cubic RuAl(110)/cubic InP(110) interface | r²SCAN+rVV10 | shortest film–substrate distance: 2.26 Å | interface dipole barrier: 0.391 eV
P63/mmc TaS2(0001) on I4/mmm Ba3In2O6(001) | r²SCAN+rVV10 | shortest film–substrate distance: 3.32 Å | interface dipole barrier: 1.63 eV
cubic TiN(100)/rhombohedral RbSmS2(0001) interface | r²SCAN+rVV10 | shortest film–substrate distance: 3.30 Å | interface dipole barrier: 0.809 eV
tetragonal Sn(110)/monoclinic Y2SiO5(20-1) interface, fit 3 | r²SCAN+rVV10 | shortest film–substrate distance: 2.11 Å | interface dipole barrier: 1.28 eV